Crystal, System, Functional, Remark, Result
α-cristobalite SiO₂(101) surface with 4.9 single silanol groups per nm², "band of the O-H stretch of OH bonded to Hf (the lower in wavenumber of 2 such; one mode per cell) at the reacting site after the step O-HfCl2(OH)* + H2O → O-HfCl(OH)2* + HCl (earlier: HfCl4 binds at O-H and loses Cl as HCl, then H2O replaces the grafted group's Cl with OH, releasing HCl), in-plane cell area of 1.6 nm²", PBEsol, "not checked against measurements; the product may have lower forms; rough, from few k-points", total in-plane IR intensity per cell (both components added) 69 km/mol
amorphous InGaZnO₄ with 6.9 OH/nm², "band of the bend of OH bonded to Ga (one mode per cell) at the reacting site before the step O-H* + O-SiMe2(NMe2)* → (O)2SiMe2* + HNMe2 (earlier: SiMe2(NMe2)2 binds at O-H and loses NMe2 as HNMe2), in-plane cell area of 1.2 nm²", PBEsol, "not checked against measurements; one small patch, and a learned potential made the glass; rough, from few k-points", total in-plane IR intensity per cell (both components added) 54 km/mol
bare Mo(110), "band of the rock of CH3 bonded to Si (mixed with the rock of CH3 bonded to Mo and Si; the lower in wavenumber of 2 such; one mode per cell) at the reacting site before the step F* + SiMe3* → SiMe3F (earlier: SiMe3F dissociates at its bond to F), 1.1 nm² cell", PBEsol, not checked against measurements, IR intensity per cell with the field normal to the surface 2.0 km/mol
Si(100)-2×1 saturated with one NH₂ and one H per dimer (NH₂ groups aligned on one side of the row), "band of the Si-N stretch of NH2 bonded to Si (2 modes per cell) at the reacting site after the step N-H* + HfCl4 → N-HfCl3* + HCl, in-plane cell area of 1.2 nm²", r2SCAN+rVV10, not checked against measurements; the product may have lower forms, IR intensity per cell with the field normal to the surface 6.0 km/mol
clean Ru(0001), "band of the antisymmetric C-H stretch of CH3 bonded to N (the highest in wavenumber of 3 such; 2 modes per cell) at the reacting site after the step Ta(NMe2)5 → Ta(NMe2)4* + NMe2*, in-plane cell area of 1.0 nm²", r2SCAN+rVV10, not checked against measurements; the product may have lower forms, IR intensity per cell with the field normal to the surface 2.6 km/mol